DFT results

compound & symmetry & functional & result \\
\hline
NaGdPdO3 & C2/m & r2SCAN & hole effective mass along [001] 0.49 m_0; b-axis hole effective mass 2.9 m_0 \\
Rh$_{5}$Y$_{2}$Sb$_{2}$ & P4/mmm, #123 & r2SCAN & interband ε$_{2}$ at 0.5 eV 56; interband ε$_{2}$ at 0.75 eV 41; interband ε$_{2}$ at 1 eV 48; interband ε$_{2}$ at 1.25 eV 36; interband ε$_{2}$ at 1.5 eV 34; interband ε$_{2}$ at 2 eV 22 \\
C30H18F12N6P2RhS6 & C2/m & r2SCAN+rVV10 & site-resolved magnetic moment (Rh) 0.58 μB \\
Ga$_{4}$Rh$_{3}$NiLa$_{2}$ & P-4m2, #115 & r2SCAN & magnetization 0.015 T; spin polarisation P(E$_{F}$) 14 % \\
Bi$_{3}$Ba$_{4}$O$_{10}$ & I4/mmm, #139 & r2SCAN & unscreened intraband plasma energy 3.00 eV; lowest principal unscreened plasma frequency 0.11 eV; energy of the lowest-lying plasmon 1.67 eV; interband absorption onset energy 2.76 eV; width of the transparency window above the plasmon 1.09 eV; solar absorptance of an opaque sample 57 % \\
C$_{14}$H$_{19}$ClO & P2$_{1}$/m, #11 & r2SCAN+rVV10 shifted to the HSE06 gap & real part of the refractive index for E ∥ b at 589 nm 1.56; principal index of refraction at λ = 589 nm with vibration direction 39° from c 1.74; refractive index at 589 nm for light polarized at 28° to a 1.89 \\
Ni$_{2}$Mn$_{3}$CrP$_{6}$O$_{24}$ & P1, #1 & r2SCAN+U & calculated band-gap energy 0.74 eV \\
La6AgZn3 & P21/m & r2SCAN & Drude plasma energy ħΩ_p 1.76 eV; root mean square (RMS) electron velocity on the Fermi surface 1.91 ×10⁵ m/s; ρ$_{0}$ × λ 33.5 ×10⁻¹⁶ Ω m²; lowest free-carrier plasma energy 1.59 eV; Drude plasma energy (maximum over directions) 1.97 eV; ρ$_{0λ}$ along the best axis 28.3 ×10⁻¹⁶ Ω m² \\